Computed values

* (101)-oriented alpha-cristobalite SiO2 with 4.9 Q3 Si-OH surface sites per nm², band of the O-H stretch of OH bonded to Si (one mode per cell) at the reacting site before the step O-SiMe3* + BCl3 → O-BCl2* + SiMe3Cl (earlier: SiMe3(NMe2) binds at O-H and loses NMe2 as HNMe2), 1.6 nm² surface cell: GGA-PBEsol mean length of the stretching bonds 0.975 Å